First-principles data

compound; space group; case; theory; remark; hole effective mass mh* harmonically averaged over directions [mₑ]
Cd4Se3Te3Zn2; Cm; -; optB88-vdW; -; 0.149
C4H9NO4Se; Pc; at 4 GPa; r²SCAN+D3(BJ); -; 1.391
HgS2Te3Zn4; Cm; -; LAK; -; 0.429
Br4CsLi2Rb; Imm2; +1.2% shear strain between [100] and [010]; vdW-DF-C09; doubtful; 1.045
CdBi2S4; R-3m; -; r²SCAN+D3(BJ); -; 1.434
Al2Li2S6Si; Cc; on the lattice of Li2Ga2SiS6; DFT-PBEsol; doubtful; 0.895
C3H9ClSi; P2_1/m; at 1.5 GPa; rVV10; doubtful; 1.573
zinc aluminate spinel; -; -; LAK; doubtful; 0.955